Simulation summary

r2SCAN+U+rVV10 shifted to the HSE06 gap predicts that MnCu₂Cs₂Cl₆ in C2/m, monoclinic has a long-wavelength refractive index of 1.82, a high-frequency dielectric constant of 3.31, a refractive index at 589 nm of 1.86, a Δn (long-wavelength limit) of 0.031, an optical anisotropy Δn (589 nm) of 0.032 and a constringence of 25.
r2SCAN+rVV10 shifted to the HSE06 gap predicts that CeLaRb₂Se₄ in P2/m, monoclinic has a long-wavelength refractive index of 2.06, a high-frequency dielectric constant of 4.26, a refractive index at 589 nm of 2.13, a Δn (long-wavelength limit) of 0.095, an optical anisotropy Δn (589 nm) of 0.112 and a constringence of 22.